Crystal  Case  Functional  Remark  Result
the gas-phase reaction Li(OiPr) → Li + OiPr  -  r2SCAN-D4//PBE0-D3(BJ)  not checked against measurements  enthalpy of bond dissociation at 298 K 356.4 kJ/mol
gas-phase reaction Zn(SiH3)Cl → ZnCl + SiH3  -  CCSD(T)//PBE0-D3(BJ)  -  enthalpy of bond dissociation at 298 K 305.9 kJ/mol
the gas-phase reaction Ti(C5Me5)(OMe)3 → Ti(C5Me5)(OMe)2 + OMe  -  PBE0-D3(BJ)  not checked against measurements  enthalpy of bond dissociation at 298 K 335.4 kJ/mol; ΔrS(298 K, 1 bar) 182 J/(mol K)
the gas-phase reaction Y(OEt)3 → Y(OEt)2 + OEt  -  ωB97M-V//PBE0-D3(BJ) in PySCF  not checked against measurements  enthalpy of bond dissociation at 298 K 455.2 kJ/mol
gas-phase reaction SbMe2(NH2) → SbMe2 + NH2  -  ωB97M(2)//PBE0-D3(BJ)  not checked against measurements  enthalpy of bond dissociation at 298 K 282.4 kJ/mol
gas-phase reaction TaCl4(NC4H8) → TaCl4 + NC4H8  NC4H8: pyrrolidino  PBE0-D3(BJ)  not checked against measurements  enthalpy of bond dissociation at 298 K 304.0 kJ/mol; ΔrS(298 K, 1 bar) 195 J/(mol K)
the gas-phase reaction BiMe → Bi + Me  -  r2SCAN-D4//PBE0-D3(BJ)  not checked against measurements  enthalpy of bond dissociation at 298 K 155.5 kJ/mol
the gas-phase reaction GeH2(OMe2) → GeH2 + Me2O  -  ωB97M-V//PBE0-D3(BJ)  not checked against measurements  enthalpy of bond dissociation at 298 K 68.4 kJ/mol; G(products) − G(reactants) at 298 K and 1 bar 29 kJ/mol; G(products) − G(reactants) at 500 K and 1 bar 1 kJ/mol; G(products) − G(reactants) at 700 K and 1 bar -25 kJ/mol
gas-phase reaction WCl → W + Cl  -  r2SCAN-D4//PBE0-D3(BJ)  a ground state's spin is unsure  enthalpy of bond dissociation at 298 K 409.9 kJ/mol
gas-phase reaction InH2(OH) → InH2 + OH  -  ωB97M-V//PBE0-D3(BJ)  not checked against measurements  enthalpy of bond dissociation at 298 K 387.4 kJ/mol; G(products) − G(reactants) at 298 K and 1 bar 345 kJ/mol; G(products) − G(reactants) at 500 K and 1 bar 316 kJ/mol; G(products) − G(reactants) at 700 K and 1 bar 288 kJ/mol
gas-phase reaction GaEt3(AsH3) → GaEt3 + AsH3  -  r2SCAN-D4//PBE0-D3(BJ)  this method missed its lab check  enthalpy of bond dissociation at 298 K 27.0 kJ/mol
the gas-phase reaction Co(dmamp)3 → Co(dmamp)2 + dmamp  dmamp: 1-dimethylamino-2-methyl-2-propoxo  ωB97M(2)//PBE0-D3(BJ)  not checked against measurements; a ground state's spin is unsure  enthalpy of bond dissociation at 298 K 115.3 kJ/mol
gas-phase reaction RhCp(CO)(NMe3) → RhCp(CO) + NMe3  -  CCSD(T)//PBE0-D3(BJ)  not checked against measurements; a ground state's spin is unsure  enthalpy of bond dissociation at 298 K 157.7 kJ/mol
gas-phase reaction Ta(NMe2)3 → Ta(NMe2)2 + NMe2  -  ωB97M-V//PBE0-D3(BJ)  not checked against measurements  enthalpy of bond dissociation at 298 K 354.6 kJ/mol; G(products) − G(reactants) at 298 K and 1 bar 299 kJ/mol; G(products) − G(reactants) at 500 K and 1 bar 260 kJ/mol; G(products) − G(reactants) at 700 K and 1 bar 221 kJ/mol
gas-phase reaction Ir(iPr-fmd)3 → Ir(iPr-fmd)2 + iPr-fmd  iPr-fmd: N,N'-diisopropylformamidinato  r2SCAN-D4//PBE0-D3(BJ)  not checked against measurements  enthalpy of bond dissociation at 298 K 263.7 kJ/mol
gas-phase reaction ZrF(OH)3 → ZrF(OH)2 + OH  -  r2SCAN-D4//PBE0-D3(BJ)  not checked against measurements  enthalpy of bond dissociation at 298 K 513.7 kJ/mol
gas-phase reaction ZnCl(NHEt) → ZnCl + NHEt  -  CCSD(T)//PBE0-D3(BJ)  not checked against measurements  enthalpy of bond dissociation at 298 K 329.5 kJ/mol
gas-phase reaction YCl2(OH) → YCl2 + OH  -  ωB97M-V//PBE0-D3(BJ)  not checked against measurements  enthalpy of bond dissociation at 298 K 545.9 kJ/mol; G(products) − G(reactants) at 298 K and 1 bar 503 kJ/mol; G(products) − G(reactants) at 500 K and 1 bar 474 kJ/mol; G(products) − G(reactants) at 700 K and 1 bar 444 kJ/mol
gas-phase reaction InCl3(NHMe2) → InCl3 + HNMe2  -  r2SCAN-D4//PBE0-D3(BJ)  this method missed its lab check  enthalpy of bond dissociation at 298 K 144.0 kJ/mol
gas-phase reaction AlH3(NEtMe2) → AlH2(NEtMe2) + H  -  ωB97M-V//PBE0-D3(BJ) in PySCF  not checked against measurements  enthalpy of bond dissociation at 298 K 379.9 kJ/mol
gas-phase reaction Zn(nPr)Cl → ZnCl + nPr  -  ωB97M-V//PBE0-D3(BJ)  this method missed its lab check  enthalpy of bond dissociation at 298 K 294.1 kJ/mol; G(products) − G(reactants) at 298 K and 1 bar 244 kJ/mol; G(products) − G(reactants) at 500 K and 1 bar 209 kJ/mol; G(products) − G(reactants) at 700 K and 1 bar 174 kJ/mol
the gas-phase reaction Nb(OtBu)5 → Nb(OtBu)4 + OtBu  -  PBE0-D3(BJ)  not checked against measurements  enthalpy of bond dissociation at 298 K 338.5 kJ/mol; ΔrS(298 K, 1 bar) 203 J/(mol K)
gas-phase reaction HfCl3(Me-amd) → HfCl2(Me-amd) + Cl  Me-amd: N,N'-dimethylacetamidinato  r2SCAN-D4//PBE0-D3(BJ)  not checked against measurements  enthalpy of bond dissociation at 298 K 499.0 kJ/mol
gas-phase reaction AlMe2(OCH2CF3) → AlMe2 + OCH2CF3  -  ωB97M-V//PBE0-D3(BJ)  not checked against measurements  enthalpy of bond dissociation at 298 K 510.1 kJ/mol; G(products) − G(reactants) at 298 K and 1 bar 459 kJ/mol; G(products) − G(reactants) at 500 K and 1 bar 421 kJ/mol; G(products) − G(reactants) at 700 K and 1 bar 383 kJ/mol
gas-phase reaction AlH2(SiMe3) → AlH2 + SiMe3  -  PBE0-D3(BJ)  not checked against measurements  enthalpy of bond dissociation at 298 K 273.0 kJ/mol; ΔrS(298 K, 1 bar) 143 J/(mol K)
the gas-phase reaction SiHMe3 → SiMe3 + H  -  CCSD(T)//PBE0-D3(BJ)  -  enthalpy of bond dissociation at 298 K 394.9 kJ/mol
gas-phase reaction InCl3(OMe2) → InCl3 + Me2O  -  CCSD(T)//PBE0-D3(BJ)  -  enthalpy of bond dissociation at 298 K 102.0 kJ/mol
gas-phase reaction Al(CF3)Cl2 → Al(CF3)Cl + Cl  -  r2SCAN-D4//PBE0-D3(BJ)  not checked against measurements  enthalpy of bond dissociation at 298 K 477.1 kJ/mol
gas-phase reaction Si(OMe)4 → Si(OMe)3 + OMe  -  PBE0-D3(BJ)  not checked against measurements  enthalpy of bond dissociation at 298 K 486.7 kJ/mol; ΔrS(298 K, 1 bar) 185 J/(mol K)
gas-phase reaction AlMe2(dmp) → AlMe2 + dmp  dmp: 3-dimethylaminopropyl  PBE0-D3(BJ)  not checked against measurements  enthalpy of bond dissociation at 298 K 411.9 kJ/mol; ΔrS(298 K, 1 bar) 224 J/(mol K)
gas-phase reaction Ge(CF3)Cl3 → GeCl3 + CF3  -  r2SCAN-D4//PBE0-D3(BJ)  -  enthalpy of bond dissociation at 298 K 256.3 kJ/mol
gas-phase reaction Hf(SiMe3)(NMe2)3 → Hf(NMe2)3 + SiMe3  -  CCSD(T)//PBE0-D3(BJ)  not checked against measurements  enthalpy of bond dissociation at 298 K 288.5 kJ/mol